Calculated properties

At the MACE-MPA-0 (machine-learned potential) level, Li2InBiBr6 (R-3) shows a lowest zone-centre optic mode frequency (negative when imaginary) of 23.84 cm-1.
According to MACE-MPA-0 (machine-learned potential), TiNb6Ge (Amm2) has a lowest zone-centre optic mode frequency (negative when imaginary) of 94.60 cm-1.
At the PBEsol level, Ag2Hg2TiS4 (I-42m) shows a lowest zone-centre optic mode frequency (negative when imaginary) of -59.15 cm-1.
At the vdW-DF2 level, hexagonal close-packed Lu shows a lowest zone-centre optic mode frequency (negative when imaginary) of 67.63 cm-1.
At the MACE-MPA-0 (machine-learned potential) level, Sc8ZrN6 (R-3) shows a lowest zone-centre optic mode frequency (negative when imaginary) of 148.3 cm-1.
At the PBEsol level, hcp Ru (P6_3/mmc) shows a lowest zone-centre optic mode frequency (negative when imaginary) of 201.5 cm-1.
According to GFN1-xTB (tight binding), In2AlP2As (P3m1) has a lowest zone-centre optic mode frequency (negative when imaginary) of 19.45 cm-1.
According to PBEsol, TiBi2Sb (Cmc2_1) has a lowest zone-centre optic mode frequency (negative when imaginary) of 40.30 cm-1.
At the PBEsol level, HfSn3O8 (Cmmm) (-2.25% biaxial strain in the (100) plane) shows a lowest zone-centre optic mode frequency (negative when imaginary) of 67.77 cm-1, an average electronic part of the relative permittivity of 4.378 and a polarization-averaged long-wavelength refractive index of 2.092.
At the PBEsol level, BaSb5O8 (P4/m) shows a lowest zone-centre optic mode frequency (negative when imaginary) of -81.97 cm-1.
According to PBEsol, GdC2 (C2/c) has a lowest zone-centre optic mode frequency (negative when imaginary) of 92.22 cm-1.
At the PBEsol level, MnRu2PtNi4 (P4/mmm) shows a lowest zone-centre optic mode frequency (negative when imaginary) of 114.8 cm-1.